Calculated properties

Within rev-vdW-DF2//r²SCAN+rVV10, initially bare monoclinic WO3(001), after replacing 2.8 O per nm² by 2 Cl each (1.08 nm² cell) is found to have a modification-induced vacuum level shift, measured against the potential deep inside the slab of 0.31 eV.

Within rev-vdW-DF2//r²SCAN+rVV10, the clean (111) surface of Cu₂O following HCl adsorption to a coverage of 14.5 molecules/nm² (1.24 nm² surface cell) (remark: a rebuilt layer, which a real surface needn't reach) is found to have a modification-induced vacuum level shift, measured against the potential deep inside the slab of 0.45 eV.

Within HSE06//r²SCAN+rVV10, initially bare GaAs(110), after adsorbing 3.0 Br per nm² (1.35 nm² cell) (remark: a rebuilt layer, which a real surface needn't reach; r2SCAN+rVV10 missed its lab check on level shifts) is found to have a modification-induced vacuum level shift, measured against the potential deep inside the slab of 0.81 eV.

Within rev-vdW-DF2//r²SCAN+rVV10, a rearranged, initially bare monoclinic ZrO₂(001) surface in which 0.9 O atoms per nm² have each been replaced by 2 F (1.07 nm² surface cell) (remark: a rebuilt layer, which a real surface needn't reach) is found to have a modification-induced vacuum level shift, measured against the potential deep inside the slab of -0.07 eV.

bare SrO-terminated tetragonal SrTiO₃(001) after adsorption of 5.0 HBr per nm² (1.21 nm² surface cell) was studied in rev-vdW-DF2//r²SCAN+rVV10 (remark: a rebuilt layer, which a real surface needn't reach), where its modification-induced vacuum level shift, measured against the potential deep inside the slab equals 2.73 eV.

Ge(111)-Cl surface with 4.8 nm⁻² of additional adsorbed Cl on top of one Cl per top Ge atom (1.25 nm² surface cell) was studied in RPBE//r²SCAN+rVV10 (remark: a rebuilt layer, which a real surface needn't reach; r2SCAN+rVV10 missed its lab check on level shifts), where its modification-induced vacuum level shift, measured against the potential deep inside the slab equals 0.02 eV.

Within RPBE//r²SCAN+rVV10, initially bare Si0.5Ge0.5(100), with buckled dimers (p(2×2)), after adsorbing 13.1 H per nm² (1.23 nm² cell) (remark: a rebuilt layer, which a real surface needn't reach; one random arrangement of the alloy; r2SCAN+rVV10 missed its lab check on level shifts) is found to have a modification-induced vacuum level shift, measured against the potential deep inside the slab of -0.18 eV.

Cl-covered Si(111) at 5.2 Cl atoms/nm², starting from the clean (2×2) reconstruction with adatoms and rest atoms (1.53 nm² surface cell) was studied in rev-vdW-DF2//r²SCAN+rVV10 (remark: a rebuilt layer, which a real surface needn't reach; r2SCAN+rVV10 missed its lab check on level shifts), where its modification-induced vacuum level shift, measured against the potential deep inside the slab equals 0.66 eV.